Computed values

Within mBJ, the francium molybdenum copper iodide Fr2MoCuI6 (space group Fm-3m, no. 225) (remark: not the ground state) is found to have a magnetic moment of 0.3 μ_B/atom.